RPBE ΔSCF on r²SCAN+rVV10 geometries gives a Co atom (in C11H10Co2O5; bonded to 4 C, and to Pt of the surface) of the adsorbed product of the step CCTBA → CO* + C11H10Co2O5* (CCTBA dissociates at its Co-C bond) on bare (111)-oriented platinum surface (0.94 nm⁻² coverage) (remark: not checked against measurements; the program warned about the relaxation's electronic state; the product may have lower forms; less sure for a transition metal in a compound) a core-level Co 2p3/2 binding-energy shift (relative to Co bonded to 5 C and Co in gaseous CCTBA, after adding the adsorbate-free surface's work function) of -2.05 eV.
r²SCAN with semicore states gives an In atom (bonded to 5 O at 2.07 to 2.20 Å) in glassy In₂O₃ (undefected host, quenched structure no. 5) (remark: such values missed their lab check, which had only other elements; a learned potential made the glass) a quadrupole coupling C_Q of ¹¹⁵In of 205 MHz.
optB88-vdW//rev-vdW-DF2 predicts that the SiI₃ adsorbate on the Si termination of hexagonal MoSi₂(101̄1) (remark: the same calculation in rev-vdW-DF2 missed its lab check; the surface itself rearranges; an adsorbate has partly split) has a formation energy (against HI(g), SiH4(g) and H2(g)) of -3.57 eV.
DD-r²SCAN gives Se on O's site in β-Ga2O3 (C2/m) (on the O site with 4 Ga neighbours at a mean 2.01 Å, net spin 1 μB at charge +5 and 0 μB at charge +4) (remark: it has rearranged away from the named sites; one charge is never the lowest (negative U); an unsure charge correction) a mass-weighted displacement ΔQ between the charge states (+5/+4) of 3.11 amu^½ Å and a largest displacement of an atom between the charge states (+5/+4) of 0.20 Å.